Compound & Space group & Method & Result \\
\hline
trigonal Mn$_{3}$Nb$_{6}$O$_{11}$ & P-3m1, #164 & r²SCAN+U & avg. Bader vol. (Mn) 11.4 Å^3; avg. Bader vol. (Nb) 11.9 Å^3; avg. Bader vol. (O) 12.7 Å^3 \\
orthorhombic LaSn$_{2}$S$_{4}$ & Cmcm, #63 & r²SCAN+rVV10 & avg. Bader vol. (La) 21.6 Å^3; avg. Bader vol. (Sn) 19.2 Å^3; avg. Bader vol. (S) 27.5 Å^3 \\
monoclinic C$_{10}$H$_{10}$N$_{4}$O$_{4}$S$_{2}$ & P2$_{1}$/c, #14 & r²SCAN+rVV10 & avg. Bader vol. (C) 8.1 Å^3; avg. Bader vol. (H) 3.6 Å^3; avg. Bader vol. (O) 16.1 Å^3; avg. Bader vol. (N) 14.7 Å^3; avg. Bader vol. (S) 23.8 Å^3 \\
tetragonal CaReN$_{2}$ & P4/mmm, #123 & DFT-r2SCAN & avg. Bader vol. (Ca) 10.8 Å^3; avg. Bader vol. (Re) 15.1 Å^3; avg. Bader vol. (N) 11.8 Å^3 \\
tetragonal YNbSi & P4/nmm, #129 & DFT-r2SCAN & avg. Bader vol. (Y) 17.4 Å^3; avg. Bader vol. (Nb) 17.5 Å^3; avg. Bader vol. (Si) 27.7 Å^3 \\
Rb4TlBr6 & P4/mnc & r²SCAN+rVV10 & avg. Bader vol. (Rb) 27.8 Å^3; avg. Bader vol. (Tl) 25.6 Å^3; avg. Bader vol. (Br) 40.3 Å^3 \\
monoclinic Ca$_{3}$CmTi$_{4}$O$_{12}$ & Pm, #6 & r²SCAN+U & avg. Bader vol. (Ca) 11.4 Å^3; average QTAIM atomic volume of Cm 16.0 Å^3; avg. Bader vol. (Ti) 6.9 Å^3; avg. Bader vol. (O) 12.5 Å^3 \\
orthorhombic NbPd$_{5}$Pt$_{6}$ & Immm, #71 & DFT-r2SCAN & avg. Bader vol. (Nb) 11.4 Å^3; avg. Bader vol. (Pd) 14.2 Å^3; avg. Bader vol. (Pt) 16.7 Å^3 \\
orthorhombic Pd$_{2}$RhS$_{4}$ & Imma, #74 & DFT-r2SCAN & avg. Bader vol. (Pd) 17.1 Å^3; avg. Bader vol. (Rh) 13.8 Å^3; avg. Bader vol. (S) 19.0 Å^3 \\
tetragonal Li$_{2}$PdF$_{6}$ & P4$_{2}$/mnm, #136 & DFT-r2SCAN & avg. Bader vol. (Li) 2.9 Å^3; avg. Bader vol. (Pd) 10.3 Å^3; avg. Bader vol. (F) 13.3 Å^3 \\
orthorhombic Rh$_{2}$ZrSn & Pmmn, #59 & DFT-r2SCAN & avg. Bader vol. (Rh) 18.8 Å^3; avg. Bader vol. (Zr) 12.8 Å^3; avg. Bader vol. (Sn) 17.6 Å^3 \\
tetragonal Sr$_{2}$MgCu$_{4}$Si$_{3}$ & P-4m2, #115 & DFT-r2SCAN & avg. Bader vol. (Sr) 17.7 Å^3; avg. Bader vol. (Mg) 6.9 Å^3; avg. Bader vol. (Cu) 18.3 Å^3; avg. Bader vol. (Si) 21.7 Å^3 \\
tetragonal MgRh$_{2}$Cu & P4/mmm, #123 & DFT-r2SCAN & avg. Bader vol. (Mg) 4.8 Å^3; avg. Bader vol. (Rh) 18.9 Å^3; avg. Bader vol. (Cu) 11.6 Å^3 \\
double perovskite strontium aluminum niobate & - & DFT-r2SCAN & avg. Bader vol. (Sr) 15.3 Å^3; avg. Bader vol. (Al) 3.2 Å^3; avg. Bader vol. (Nb) 8.6 Å^3; avg. Bader vol. (O) 12.6 Å^3 \\
Mg5Sb4 & Cmce & DFT-r2SCAN & avg. Bader vol. (Mg) 7.5 Å^3; avg. Bader vol. (Sb) 46.5 Å^3 \\
orthorhombic BaMg$_{2}$Sn$_{4}$ & Immm, #71 & DFT-r2SCAN & avg. Bader vol. (Ba) 30.2 Å^3; avg. Bader vol. (Mg) 8.4 Å^3; avg. Bader vol. (Sn) 40.9 Å^3 \\
tetragonal BaPdPtSn$_{2}$ & P4/nmm, #129 & DFT-r2SCAN & avg. Bader vol. (Ba) 25.7 Å^3; avg. Bader vol. (Pd) 23.1 Å^3; avg. Bader vol. (Pt) 28.1 Å^3; avg. Bader vol. (Sn) 22.4 Å^3 \\
NiPdNbTe3 & P21/m & r²SCAN+rVV10 & avg. Bader vol. (Ni) 12.3 Å^3; avg. Bader vol. (Pd) 19.2 Å^3; avg. Bader vol. (Nb) 14.4 Å^3; avg. Bader vol. (Te) 32.4 Å^3 \\
monoclinic CaP$_{2}$S$_{6}$ & C2/c, #15 & DFT-r2SCAN & avg. Bader vol. (Ca) 14.4 Å^3; avg. Bader vol. (P) 10.5 Å^3; avg. Bader vol. (S) 29.9 Å^3 \\
TmPt2Si2 & I4/mmm & DFT-r2SCAN & avg. Bader vol. (Tm) 14.9 Å^3; avg. Bader vol. (Pt) 21.4 Å^3; avg. Bader vol. (Si) 13.1 Å^3 \\
monoclinic C$_{4}$H$_{6}$FO$_{6}$Tb & C2/m, #12 & r²SCAN+rVV10 & avg. Bader vol. (Tb) 13.2 Å^3; avg. Bader vol. (H) 4.3 Å^3; avg. Bader vol. (C) 6.3 Å^3; avg. Bader vol. (O) 14.9 Å^3; avg. Bader vol. (F) 13.7 Å^3 \\
monoclinic C$_{40}$H$_{16}$Br$_{2}$N$_{8}$O$_{2}$ & C2, #5 & r²SCAN+rVV10 & avg. Bader vol. (C) 9.8 Å^3; avg. Bader vol. (H) 5.9 Å^3; avg. Bader vol. (O) 16.1 Å^3; avg. Bader vol. (N) 23.2 Å^3; avg. Bader vol. (Br) 35.4 Å^3 \\
tetragonal Y$_{2}$Ni$_{4}$ZnGe$_{3}$ & P-4m2, #115 & DFT-r2SCAN & avg. Bader vol. (Y) 14.9 Å^3; avg. Bader vol. (Ni) 14.8 Å^3; avg. Bader vol. (Zn) 14.1 Å^3; avg. Bader vol. (Ge) 17.9 Å^3 \\
monoclinic Sr$_{3}$Pt$_{4}$Zn$_{7}$ & C2/m, #12 & DFT-r2SCAN & avg. Bader vol. (Sr) 17.5 Å^3; avg. Bader vol. (Pt) 26.8 Å^3; avg. Bader vol. (Zn) 16.3 Å^3 \\
MgPd5As & P4/mmm & DFT-r2SCAN & avg. Bader vol. (Mg) 5.5 Å^3; avg. Bader vol. (Pd) 18.1 Å^3; avg. Bader vol. (As) 14.0 Å^3 \\
La6Sb3TeSe2 & C2/m & r²SCAN+rVV10 & avg. Bader vol. (La) 24.3 Å^3; avg. Bader vol. (Sb) 43.3 Å^3; avg. Bader vol. (Te) 41.8 Å^3; avg. Bader vol. (Se) 35.6 Å^3 \\
tetragonal Sr$_{2}$Rh$_{3}$PtBi$_{4}$ & P-4m2, #115 & r²SCAN+rVV10 & avg. Bader vol. (Sr) 19.8 Å^3; avg. Bader vol. (Rh) 23.5 Å^3; avg. Bader vol. (Pt) 26.1 Å^3; avg. Bader vol. (Bi) 26.4 Å^3 \\
monoclinic CaLaGa$_{3}$OS$_{6}$ & P2$_{1}$, #4 & DFT-r2SCAN & avg. Bader vol. (Ca) 14.2 Å^3; avg. Bader vol. (La) 21.1 Å^3; avg. Bader vol. (Ga) 12.0 Å^3; avg. Bader vol. (O) 15.3 Å^3; avg. Bader vol. (S) 29.4 Å^3 \\
tetragonal Sc$_{2}$Ir$_{4}$GaAl & P4/mmm, #123 & DFT-r2SCAN & avg. Bader vol. (Sc) 8.7 Å^3; avg. Bader vol. (Ir) 21.4 Å^3; avg. Bader vol. (Ga) 11.2 Å^3; avg. Bader vol. (Al) 5.2 Å^3 \\
HfNbAs & Pnma & DFT-r2SCAN & avg. Bader vol. (Hf) 15.5 Å^3; avg. Bader vol. (Nb) 17.2 Å^3; avg. Bader vol. (As) 21.0 Å^3 \\
Ca3Ir2Zn3 & Cmcm & DFT-r2SCAN & avg. Bader vol. (Ca) 14.7 Å^3; avg. Bader vol. (Ir) 31.1 Å^3; avg. Bader vol. (Zn) 21.3 Å^3 \\
orthorhombic Ba$_{2}$TaOS$_{3}$ & Immm, #71 & DFT-r2SCAN & avg. Bader vol. (Ba) 25.2 Å^3; avg. Bader vol. (Ta) 12.1 Å^3; avg. Bader vol. (O) 14.2 Å^3; avg. Bader vol. (S) 28.1 Å^3 \\